Computed values

bare TiN(100), Al atom (in C4H10Al; bonded to 2 C, and to N and Ti of the surface) of the adsorbed product of the step AlEt3 → AlEt2* + Et*, coverage 0.86 per nm²
functional: RPBE ΔSCF on r2SCAN+rVV10 geometries
remark: its lab check passed, but had no case like this; its calibration, in a metal, may not carry over; the product may have lower forms
Al 2p3/2 core-level binding energy relative to E_F (calibrated against one experimental peak): 72.49 eV

Ru replacing Si at the coherent interface between C54-TiSi2(001) and O-terminated α-quartz SiO2(0001), 0.59 nm² per solute atom, 1:1 coincidence of surface unit cells, 0.1° in-plane rotation, strain in SiO2 of -2.9% and -3.4%, a-axis shortest and c-axis longest
functional: r2SCAN meta-GGA
remark: not checked against measurements; an idealized interface, with no sites tried inside the SiO2
segregation energy at the most stable site, relative to a substitutional site in bulk TiSi2 (negative = favorable segregation): -1.96 eV

diamond-cubic Ge, complex formed by a substitutional C dopant and a substitutional Al dopant, lowest-energy structure taken separately for each charge
functional: r2SCAN meta-GGA
principal value of the isotropic elastic dipole tensor, P, for q = -1 and E_F = E_VBM (positive = expansive): -11.8 eV

amorphous SiO2 with a surface OH density of 4.1 nm⁻², reaction (O)2ZrCl2* + H2O → (O)2ZrCl(OH)* + HCl (co-reactant's ligand exchange; following O-H* + ZrCl4 → O-ZrCl3* + HCl and then O-H* + O-ZrCl3* → (O)2ZrCl2* + HCl; the grafted Zr is bonded to two O and one OH of the surface), slab area 1.45 nm² per cell
functional: HSE06-D3(BJ)//r2SCAN+rVV10
remark: not checked against measurements; includes a rearrangement of the surface; one patch of a glass that a learned potential made
reactant adsorption energy (negative if bound): -1.04 eV

a-Al2O3 on a-In3GaZn2O8, In atom (bonded to 4 O at 2.14 to 2.44 Å and 1 Ga at 2.71 Å; 1.9 Å from the defect's centre; 0.3 Å into the amorphous In3GaZn2O8 from the interface) at an O vacancy (charge 0; 1.1 Å into the amorphous In3GaZn2O8 from the interface) in a stack
functional: HSE06 ΔSCF
remark: atoms' shifts narrowly missed their lab check; one small model of the interface; includes a wider rearrangement of the stack; atoms move off their sites
In 3d core-level shift relative to the same atom in the defect-free structure: -0.41 eV

F-terminated Si0.5Ge0.5(100)-(2×1) with one F per dimer atom, etch step (*Si)GeF3 + *Ge-F → *Si + *Ge + GeF4(g) (GeF4 leaving, with a neighbour's F; once the site has reacted with 2 F2), at the Ge that starts bonded to F at 1.70, F at 1.76, F at 1.76, F at 2.27 and Si at 2.37 Å, whose 2.37 Å bond breaks, 1.22 nm² cell
functional: r2SCAN+rVV10
remark: its k-points omit Γ, so the gap may be too wide; may include the relief of strain in an etched pit; one random arrangement of the alloy
calculated E_g (thin slab with surface states, after the step, any gaseous product desorbed): 0.68 eV

solid Fe(C10H16N)2 (C10H16N has SMILES CC(C)(C)NCc1ccc[cH-]1), molecular crystal, space group P21, 2 formula units per primitive cell
functional: rev-vdW-DF2
dens.: 1.290 g/cc
lattice parameter along the unique axis: 7.421 Å

Si-O hydrolysis step in acidic wet etching of low-k OSG (modeled by the Si(CH3)2(OH)-OH cluster) with aqueous H3O⁺, with 3 extra explicit water molecules and 1 M etchant, via an associative route
functional: ωB97M-V/C-PCM//B3LYP-D4
remark: this method missed its lab check; probably too high, as the hydronium must stay beside the bond
ΔG‡(25 °C, largest rise from reactants or any earlier minimum): 71.5 kJ mol⁻¹
per-bond log10 TST rate (rate in s⁻¹) for 1 M etchant at T = 25 °C: 0.3

aqueous cleavage of the Si-C bond of Si(OH)2-CH2 in the ring Si(OH)2CH2(SiH2CH2)2 (a cluster model of SiC or SiCO) by HF2⁻, with 3 extra explicit water molecules and 1 M etchant, via an associative route
functional: LC-ωPBE-D3(BJ)/SMD//B3LYP-D4
remark: this method missed its lab check; the change with temperature is unreliable
per-bond log10 TST rate (rate in s⁻¹) for 1 M etchant at T = 80 °C: -14.5

ordered In0.5Ga0.5As, Ga PKA, CuAu-type ordered zincblende, As_4 first-neighbour shell, 144 atoms, T = 0 K, direction about 3° from [100] and 51° to the closest bond, passing 1.9 Å from the As atom 4.5 Å ahead
functional: r2SCAN molecular dynamics
remark: not checked against measurements
E_d (any lasting lattice damage): 16.4 eV
E_d (Frenkel defect, not necessarily of the primary knock-on atom): 16.4 eV

amorphous InGaZnO_x (In/Ga/Zn molar ratio 4/1/1), In atom (bonded to 5 O; 3.61 Å from the defect) at an O vacancy (charge +2; the missing O was bonded to 4 In; nearest metals In at 2.0 Å, In at 2.6 Å, In at 2.6 Å, In at 2.7 Å and In at 3.6 Å)
functional: r2SCAN meta-GGA
remark: such values missed their lab check, which had only other elements; a learned potential made the glass; includes a lasting rearrangement of the glass; the sign means little, as η is near 1
¹¹⁵In quadrupolar coupling constant C_Q: 78 MHz
electric field gradient asymmetry parameter: 0.97

the aqueous cleavage of the Zr-O bond of Zr(OH)3-OZr(OH)3 (a cluster model of ZrO2) by H3PO4, 1 further explicit water, etchant at 1 mol/L, a path on which the metal first binds the new group
functional: ωB97M-V/C-PCM//B3LYP-D4
remark: this method missed its lab check; includes the metal's uptake of water; the metal may hold too few waters; forms with a further bridge, which can be much lower, were left out
Gibbs energy change ΔG for forming the prereaction complex from the separated reactants at 25 °C: -23.7 kJ mol⁻¹
relative free energy ΔG of IM1 at 25 °C (bond still intact, new ligand other than water at the metal centre, separated reactants taken as zero): -96.9 kJ mol⁻¹
G_rel of the 2nd TS (H transfer, 25 °C, reference: reactants at infinite separation): -63.2 kJ mol⁻¹
Gibbs free energy of the second intermediate (bond intact, new non-water ligand on the metal) relative to the separated reactants at 25 °C: -93.7 kJ mol⁻¹
TS3 free energy referenced to the free reactants (Zr-O bond making, 25 °C): -60.3 kJ mol⁻¹
ΔG(separated reactants → Int3, 25 °C) with the bond unbroken and a new metal-bound group other than H₂O: -127.4 kJ mol⁻¹